First-principles data

Crystal; Space group; Theory; Result
Ni3Cd; I4/mmm; PET-OMat-S (machine-learned potential); energy of formation 0.13 eV/atom
PbSnSe3; P4/mbm; DFT-HSE06; calculated band gap 0.00 eV